Calculated properties

- underdense amorphous InGaZnO4 of density 5.53 g/cm³, O atom (bonded to 3 In and 1 Zn; 2.49 Å from the defect) at an O vacancy (charge +2; the missing O was bonded to 3 In and 1 Ga; nearest metals In at 1.7 Å, Ga at 2.5 Å, In at 2.5 Å, In at 2.6 Å and Zn at 3.0 Å): HSE06 on r2SCAN geometries (remark: such values missed their lab check; a learned potential made the glass; includes a lasting rearrangement of the glass) quadrupole coupling C_Q of ¹⁷O 3.76 MHz